First-principles data

At the hybrid DFT (HSE06) level, monoclinic MoAgTlCl₆ [P2₁] shows a size of the largest magnetic moment inside any molybdenum atomic sphere of 1.48 Bohr magnetons.

At the r²SCAN+rVV10 level, orthorhombic AgSrSb₂ [Pnma] shows a Fermi-level density of states of 0.53 per eV per atom.

According to DFT (r2SCAN), rhombohedral Pd₂Mg₂CaGe₂ [R3̄m] has a 400–700 nm absorption cross section per volume of a sphere in water in the small-particle limit of 24 μm²/μm³ and a 700–1350 nm absorption cross section per volume of a sphere in water in the small-particle limit of 5.4 μm²/μm³.

According to DFT (r2SCAN), monoclinic Ti₄HfN [C2/c] has a density of states at the Fermi level with spin-orbit coupling of 0.60 per eV per atom and a cohesive energy Ec including the spin-orbit interaction of 5.60 eV atom⁻¹.

At the DFT (r2SCAN) level, orthorhombic Au₃Sr₂P [Pmm2] shows a Fermi-level density of states of 0.29 per eV per atom.

At the DFT (r2SCAN) level, monoclinic PtRh₄La₇ [Cm] shows a plasma frequency of 2.63 eV, a root-mean-square Fermi velocity of 3.36 ×10⁵ m/s, a product of electrical resistivity ρ and carrier mean free path λ of 25.8 ×10⁻¹⁶ Ω m², a minimum plasma frequency of 2.46 eV, a largest principal plasma frequency of 2.87 eV and a ρ0λ along the best axis of 21.8 ×10⁻¹⁶ Ω m².

At the DFT (r2SCAN) level, Pt2SnSb3 [Pm] shows an interband contribution to ε2 at 3 eV of 24 and an interband contribution to ε2 at 5 eV of 8.0.

According to DFT (r2SCAN), tetragonal EuGdP₂O₈ [I4̄m2] has an EFG tensor eigenvalue Vzz for Gd of -8.46 ×10²¹ V/m², an electric field gradient asymmetry η at the gadolinium nucleus of 0.18, a Gd NQCC (absolute value) of 260 MHz and a max. NQR freq. (Gd) of 131 MHz.

According to DFT (r2SCAN), monoclinic Pt₃Si [P2₁/m] has a plasma frequency of 4.51 eV, a root-mean-square Fermi velocity of 5.82 ×10⁵ m/s, a product of electrical resistivity ρ and carrier mean free path λ of 14.8 ×10⁻¹⁶ Ω m², a minimum plasma frequency of 3.76 eV, a largest principal plasma frequency of 5.19 eV and a ρ0λ along the best axis of 11.6 ×10⁻¹⁶ Ω m².

At the DFT (r2SCAN) level, tetragonal ZnCaSbF [P4/nmm] shows a DOS effective mass md* of the conduction band of 0.39 m0, a Nc at room temperature of 6e+18 cm⁻³, a splitting between the lowest and second-lowest conduction bands of 1.10 eV, an effective mass of holes of 0.39 m0, a mh* (DOS) of 5.2 m0 and a valence-band effective DOS at room temperature of 3e+20 cm⁻³.

According to DFT (r2SCAN), orthorhombic LaBN [Cmcm] has an interband contribution to ε2 at 0.5 eV of 6.5, an interband contribution to ε2 at 0.75 eV of 4.4, an interband contribution to ε2 at 1 eV of 4.2, an interband contribution to ε2 at 1.25 eV of 3.1, an interband contribution to ε2 at 1.5 eV of 2.9 and an interband contribution to ε2 at 2 eV of 5.3.

At the DFT (r2SCAN) level, triclinic NbLu₃O₇ [P1̄] shows an avg. Bader vol. (Lu) of 11.9 Å3, an avg. Bader vol. (Nb) of 8.8 Å3 and an avg. Bader vol. (O) of 13.6 Å3.

At the DFT (r2SCAN) level, ScCu6In6 [Immm] shows an avg. Bader vol. (Sc) of 12.9 Å3, an avg. Bader vol. (Cu) of 14.3 Å3 and an avg. Bader vol. (In) of 20.4 Å3.

At the DFT (r2SCAN) level, triclinic Ag₂B₄O₇ [P1̄] shows a DOS effective mass md* of the conduction band of 0.64 m0, a Nc at room temperature of 1.3e+19 cm⁻³, a splitting between the lowest and second-lowest conduction bands of 1.02 eV, an effective mass of holes of 42 m0, a mh* (DOS) of 18 m0 and a valence-band effective DOS at room temperature of 1.9e+21 cm⁻³.

At the r²SCAN+U shifted to the HSE06 gap level, tetragonal CrGaCoO₄ [P4₁22] shows a long-wavelength index of refraction of 2.02, a high-frequency dielectric constant ε∞ of 4.08, a real refractive index (589 nm) of 2.07, a long-wavelength refractive-index anisotropy of 0.005, an optical anisotropy Δn (589 nm) of 0.007 and an Abbe number of 31.

According to DFT (r2SCAN), tetragonal SnPt₉Zr₂ [P4/mmm] has an orbital-resolved DOS at EF for Zr 4d (eV⁻¹ per Zr atom) of 0.033, an orbital-resolved DOS at EF for Pt 5d (eV⁻¹ per Pt atom) of 0.19, an orbital-resolved DOS at EF for Sn 5s (eV⁻¹ per Sn atom) of 0.017 and an orbital-resolved DOS at EF for Sn 5p (eV⁻¹ per Sn atom) of 0.20.

According to DFT (r2SCAN), tetragonal InPd₂Mg [P4/mmm] has a real part ε1 of the complex permittivity for 633 nm light of -7.2 and an imaginary dielectric function ε2(633 nm) of 4.9.

According to DFT (r2SCAN), rhombohedral Au₄PtLa [R3m] has a heat of formation of -0.62 eV atom⁻¹.

According to DFT (r2SCAN), tetragonal Ga₄AgCa₅ [P4/mmm] has a mean net atomic charge of Ca from Bader analysis of 1.31 e, a mean net atomic charge of Ag from Bader analysis of -1.27 e and a mean net atomic charge of Ga from Bader analysis of -1.32 e.

According to DFT (r2SCAN), Sr3Ge4Si2 [C2/m] has an optical reflectivity R at 450 nm of 45 %, an optical reflectivity R at 550 nm of 38 %, an optical reflectivity R at 633 nm of 39 % and an optical reflectivity R at 650 nm of 39 %.

At the r²SCAN+rVV10 shifted to the HSE06 gap level, rhombohedral NpSc₃Na₃Se₈ [R3̄m] shows a long-wavelength index of refraction of 2.49, a high-frequency dielectric constant ε∞ of 6.21, a real refractive index (589 nm) of 2.73, a long-wavelength refractive-index anisotropy of 0.253, an optical anisotropy Δn (589 nm) of 0.387 and an optical absorption edge at 1 μm⁻¹ (direct transitions only) of 2.48 eV.

According to DFT (r2SCAN), monoclinic RhMoNb₄ [P2/m] has a bare Drude plasma energy of 4.04 eV, a lowest principal unscreened plasma frequency of 3.71 eV, a lowest bulk plasmon energy of 11.39 eV, a −ε1/ε2 at 633 nm of 0.40, a solar absorptance at zero transmittance of 32 % and a fraction of daylight transmitted by a 10-nm-thick film of 15 %.

According to DFT (r2SCAN), TiVGaN [P-3m1] has an interband contribution to ε2 at 0.5 eV of 70, an interband contribution to ε2 at 0.75 eV of 47, an interband contribution to ε2 at 1 eV of 25, an interband contribution to ε2 at 1.25 eV of 25, an interband contribution to ε2 at 1.5 eV of 21 and an interband contribution to ε2 at 2 eV of 25.

According to r²SCAN+rVV10, monoclinic TlLi₂CsCl₆ [Cm] has a minimum Li–Cl interatomic distance of 2.34 Å, a minimum Tl–Cl interatomic distance of 2.52 Å and a minimum Cs–Cl interatomic distance of 3.57 Å.